DFT results

Within RPBE, AsGaIn≡As• near Al<sub>2</sub>O<sub>3</sub> on As-terminated In<sub>0.5</sub>Ga<sub>0.5</sub>As(001) (1.4 Å into the In0.5Ga0.5As from interface 2, the lower As-terminated (001) face of In0.5Ga0.5As against Al2O3, total charge 0, reaction: As-F + H2O → As-OH + HF) (remark: one path at one site in one model; the end was held apart, and is no minimum; the path dips below its end; the end differs between HSE06 and r2SCAN; not checked against measurements) is found to have a ΔE = E<sub>final</sub> − E<sub>initial</sub> of 1.19 eV.